Calculated properties

non-crystalline Zr₂Al₂O₇, reaction Al-O + H2O → Al-OH + H-O of one molecule with one Al-O bond, at a representative 1.81 Å Al–O bond, with the attacked Al coordinated by 5 O, and the leaving O by 1 Al and 2 Zr at 112° and 133° to that bond
functional: r2SCAN+rVV10
remark: a learned potential made the glass; other bonds change too
ΔZPE of the pre-reaction complex (vs. free molecule + bare glass): 0.11 eV

sapphire (Al₂O₃), pair made of Si incorporated on the Al sublattice and the H interstitial, charge -1, spin 1/2, about C3 symmetry, nucleus: O with 1 Si at 1.80 Å and 3 Al at 1.87 to 1.96 Å, 1.8 Å from the atom with the most spin, mean of 3 alike
functional: HSE06
smallest-magnitude principal value of the ¹⁷O hyperfine tensor: -88.0 MHz
intermediate-magnitude principal value of the ¹⁷O hyperfine tensor: -88.8 MHz
largest-magnitude principal value of the ¹⁷O hyperfine tensor: -121 MHz
core-polarisation term of the isotropic ¹⁷O HFCC: 7.02 MHz

reaction SiH4* → SiH3* + H* on Ni/Si-terminated NiSi(111) precovered with 1.3 (Cp) per nm², periodic surface cell of 1.54 square nanometres
functional: optB88-vdW//rev-vdW-DF2
remark: not checked against measurements; an adsorbed state may be short-lived
reaction energy at infinite separation of the adsorbed species: -1.27 eV

bixbyite In₂O₃, Ni incorporated on the In sublattice, charge 0, spin 1/2, on the In site with 6 O at a mean 2.18 Å, about Ci symmetry, nucleus: In with 6 O at 2.14 to 2.27 Å, 3.3 Å from the atom with the most spin, mean of 2 alike
functional: HSE06
indium-115 quadrupole coupling constant eQV_zz/h: 166 MHz
asymmetry parameter of the electric-field-gradient (EFG) tensor: 0.74
local spin population from Voronoi analysis: 0.000 electrons
s-projected spin magnetization within the atom's PAW sphere: -0.001 electrons

the reaction Al(MeCp)(CH3)* → Al(CH3)* + (MeCp)* on Al/Sc-terminated Al3Sc(111)
functional: r2SCAN+rVV10//rev-vdW-DF2
remark: this method puts whole depositions too far uphill
reaction energy at infinite separation of the adsorbed species: -0.93 eV

GaAs, Ga monovacancy, charge -1, spin 1, about C3v symmetry, nucleus: Ga with 4 As at 2.44 to 2.47 Å, 2.44 Å from the atom with the most spin, mean of 3 alike
functional: DD-PBE0 on HSE06 geometries
remark: probably depends on the cell's size; the isotropic part lacks core polarization
A_iso(⁶⁹Ga): -13.7 MHz
dipolar hyperfine coupling T(⁶⁹Ga) (A∥ = A_iso + 2T): 1.19 MHz

bare Al(111), reaction Cl* + SiMe3* → SiMe3Cl (ligand's removal by a reducing agent's fragment; following SiMe3Cl → SiMe3* + Cl*; the grafted Si is bonded to one Al of the surface), 1.10 nm² cell
functional: rev-vdW-DF2//r2SCAN+rVV10
remark: not checked against measurements
net reaction energy to the desorbed, separated products: 0.63 eV
surface reaction energy excluding product desorption: 0.29 eV
desorption energy of the gaseous product: 0.34 eV

non-crystalline SiO₂ with 4.1 surface OH groups per square nanometer, reaction O-H* + MoF6 → O-MoF5* + HF at a full inhibitor layer of ethanol (bound by EtOH + OH* → C2H5O* + H2O; 3.4 per nm²), 1.45 nm² periodic slab, gas held at 10 Pa
functional: transition-state theory on HSE06-D3(BJ)//r2SCAN+rVV10
remark: not checked against measurements; one patch of a glass that a learned potential made; the slab has a lower form; with estimated vibrations
common logarithm of the net per-site reaction rate in s⁻¹ at 250 °C, competition from other reactions ignored: -13.6
common logarithm of the net per-site reaction rate in s⁻¹ at 400 °C, competition from other reactions ignored: -10.6
common logarithm of the net per-site reaction rate in s⁻¹ at 550 °C, competition from other reactions ignored: -8.7

non-crystalline In-Ga oxide of metal composition In:Ga = 3:1, O atom (bonded to 4 In; 2.55 Å from the defect) at interstitial H (charge -1; as a hydroxyl; nearest metals In at 2.6 Å, Ga at 2.6 Å, In at 2.8 Å, In at 2.8 Å and In at 3.1 Å)
functional: HSE06 on r2SCAN geometries
remark: such values missed their lab check; a learned potential made the glass; it may ionize in a larger cell; metals trap two of the electrons, and in HSE06 such forms are almost never as stable as charge +1; includes a lasting rearrangement of the glass
¹⁷O quadrupole coupling C_Q (eQV_zz/h): 2.63 MHz

third saddle point along the reaction coordinate for Ge–Sn cleavage by OH⁻ in water (GeSn modeled as a Ge(OH)₃-SnH₃ cluster), 3 further explicit waters, etchant at 1 mol/L, associative path; at this point: H transfer
functional: ωB97M-V/SMD//B3LYP-D4
IAO net charge q(Ge) of the central atom: 1.73 e
net atomic charge of the leaving Sn from IAO population analysis: 0.23 e

Ti(OMe)4 adsorbed on hydroxylated monoclinic ZrO2(-111), with 4.5 bridging OH per nm², molecular adsorption, coverage 0.75 nm⁻²
functional: ωB97M-V//r2SCAN+rVV10
remark: not checked against measurements; counts from the monomer, though the vapour can be largely dimers; a bond of the surface opens
binding energy to the surface (negative if bound): -3.65 eV

two-atom system of uncharged C and Re in free space, lowest state found, referenced to the free atoms
functional: scalar-relativistic MP2
remark: not checked against measurements; lacks spin-orbit coupling, which matters here
interatomic potential energy U(r) at r = 0.8 Å: 123.8 eV
interatomic potential energy U(r) at r = 0.9 Å: 69.96 eV
interatomic potential energy U(r) at r = 1 Å: 38.33 eV
interatomic potential energy U(r) at r = 1.1 Å: 19.36 eV
interatomic potential energy U(r) at r = 1.2 Å: 7.940 eV
interatomic potential energy U(r) at r = 1.3 Å: 1.041 eV

clean (0001) facet of Co, tetrakis(dimethylamido)hafnium adsorbed on a full inhibitor layer of bis(dimethylamino)dimethylsilane (bound by SiMe2(NMe2)2 → SiC6H17N2* + ½ H2; 0.7 per nm²), 1.47 nm² periodic slab, gas held at 10 Pa
functional: transition-state theory on r2SCAN+rVV10
remark: not checked against measurements; the inhibitors move aside, over an unknown barrier; with estimated vibrations
log10 θ_eq of the intact molecule at 250 °C, neglecting reactions: -1.2

Ni₃Sb [Pmmn], in the setting with a < b
functional: PBEsol
remark: not checked against measurements
λ_ep: 0.207
λ_tr along the a axis: 0.241
λ_tr (∥ b): 0.225
λ_tr along the c axis: 0.236
ω_log: 16.7 meV

Rh [Fm-3m], F trapped at a vacancy, F next to 9 Rh
functional: PBEsol on rescaled r2SCAN geometries
remark: not checked against measurements
binding energy E_b between the vacancy and the F interstitial (zero-point vibrations omitted, positive if binding is favourable): 3.64 eV
vacancy trap binding energy for the fluorine interstitial (attraction positive, r2SCAN ZPVE included): 3.70 eV

H-transfer step from adsorbed CH₃CH₂O to the Ru(0001) surface, CH₃CH₂O* → CH₃CHO* + H*
functional: RPBE//rev-vdW-DF2
barrier height from the adsorbed reactant to the transition state: 0.87 eV

SiClN(C(CH₃)(NCH₃))(CH₃)* on Ni-terminated δ-Ni₂Si(100) (b < a < c setting)
functional: rev-vdW-DF2
net Bader charge of the adsorbate: 0.25 e
adsorption-induced work function change at a coverage of one adsorbate per 1.05 nm²: -1.05 eV
wavenumber of the stiffest harmonic adsorbate mode: 3061 cm⁻¹

two-atom system of uncharged As and Y in free space, lowest state found, V(r)/(Z_1Z_2e²/4πε_0r)
functional: scalar-relativistic r2SCAN
remark: not checked against measurements
Coulomb screening function at an internuclear distance of 0.3 Å: 0.133
Coulomb screening function at an internuclear distance of 0.35 Å: 0.105
Coulomb screening function at an internuclear distance of 0.4 Å: 0.0831
Coulomb screening function at an internuclear distance of 0.45 Å: 0.0668
Coulomb screening function at an internuclear distance of 0.5 Å: 0.0550
Coulomb screening function at an internuclear distance of 0.6 Å: 0.0360

pristine C54 TiSi₂(001), Si atom (bonded to H and 3 C) of intact adsorbed SiHMe3, surface coverage 0.64 nm⁻²
functional: PBEsol ΔSCF on r2SCAN+rVV10 geometries
remark: not checked against measurements; the thin slab distorts; the surface is metastable, as it has a lower form; at best metastable, as a reacted form is lower
core-level Si 2p3/2 binding-energy shift (relative to Si bonded to H and 3 C in gaseous SiHMe3, after adding the adsorbate-free surface's work function): -0.95 eV

gas-phase reaction WCl5 + cyclo[NHSiH2NHSiH2] → W(NHSiH2NHSiH2Cl)Cl4, second reactant: a molecular model of a silazane ring of two Si; surface modeled: silicon nitride
functional: transition-state theory with Eckart tunneling on ωB97M-V//ωB97X-D3(BJ)
remark: not checked against measurements; a structure keeps a stray imaginary mode; overstated, as the saddle lies below the reactants; strong spin-orbit coupling is left out
log10(k_∞/k_coll) at 100 °C: 0.0
log10(k_∞/k_coll) at 200 °C: -0.1
log10(k_∞/k_coll) at 300 °C: -0.7
log10(k_∞/k_coll) at 400 °C: -1.4

a-InGaZnO (In:Ga:Zn = 5:1:6), In atom (bonded to 5 O; 3.77 Å from the defect) at interstitial H (charge -1; as a hydroxyl; nearest metals In at 2.5 Å, In at 2.6 Å, Zn at 2.6 Å, Zn at 2.7 Å and In at 2.9 Å)
functional: LAK on r2SCAN geometries
remark: such values missed their lab check, which had only other elements; a learned potential made the glass; it may ionize in a larger cell; metals trap two of the electrons, and in HSE06 such forms are almost never as stable as charge +1; includes a lasting rearrangement of the glass
C_Q(¹¹⁵In): 263 MHz

Ni3InN [Pm-3m], r2SCAN structure
functional: HSE06 + Boltzmann transport with a constant relaxation time
remark: the same calculation in r2SCAN missed its lab check on Hall coefficients for a constant mean free path
ordinary R_H at 295 K (low-field limit, negative if electron-like): 6.23 ×10⁻¹⁰ m³/C

amorphous InGaZnO4, Zn atom (bonded to 4 O; 3.76 Å from the defect) at interstitial H (charge -1; as H on metal; nearest metals In at 1.9 Å, In at 1.9 Å, Ga at 2.8 Å, Ga at 2.8 Å and Zn at 3.2 Å)
functional: r2SCAN
remark: not checked against measurements; a learned potential made the glass; usually not the lowest form at this charge; includes a lasting rearrangement of the glass; without the cell's charged background, about 0.2 eV higher per unit of positive charge; with the core hole its sign may differ
initial-state zinc 1s core-electron binding energy minus its mean value in the film without defects: 0.21 eV
Zn 1s binding energy shift in the initial-state approximation, relative to the same atom without the defect: -0.25 eV

gas-phase reaction TiCp(NMe2)3 → Ti(NMe2)3 + Cp
functional: a collision-limit estimate on ωB97M-V//PBE0-D3(BJ)
remark: not checked against measurements; unsure, as CCSD(T) disagrees
upper limit of log10 k∞ (k∞ in s⁻¹) at 200 °C: -14.8
upper limit of log10 k∞ (k∞ in s⁻¹) at 300 °C: -8.6
upper limit of log10 k∞ (k∞ in s⁻¹) at 400 °C: -4.3